compound & system & functional & remark & result \\
\hline
amorphous SiO2 with 4.1 OH per nm² & reaction O-SiH2Me* + H2O → O-SiHMe(OH)* + H2 (co-reactant's ligand exchange; following O-H* + SiH3Me → O-SiH2Me* + H2; the grafted Si is bonded to one O of the surface), 1.45 nm² cell & transition-state theory on HSE06-D3(BJ)//r2SCAN+rVV10 & r2SCAN+rVV10 missed its lab check on barriers; one patch of a glass that a learned potential made & log10 of the rate constant of crossing the barrier in s⁻¹ (from the adsorbed state, 300 °C) 0.3; log10 of the rate constant of crossing the barrier in s⁻¹ (from the adsorbed state, 400 °C) 1.8 \\
bare wurtzite ZnO(10-10) & O atom (in ClMoO2; bonded to Mo) of reacted MoO2Cl2 (split into ClMoO2 (on O and Zn) and Cl (on Zn)), coverage 0.75 per nm² & r2SCAN ΔSCF on r2SCAN+rVV10 geometries & its lab check passed, but had no case like this; other products may be lower & core-level O 1s binding energy (from the vacuum level of the adsorbate-free surface, calibrated to one measured line) 535.84 eV; core-level O 1s binding-energy shift (relative to the substrate's own line) 0.37 eV; initial-state part of the O 1s shift (relative to the substrate's own line) 0.48 eV; final-state (screening) part of the O 1s shift (relative to the substrate's own line) -0.11 eV \\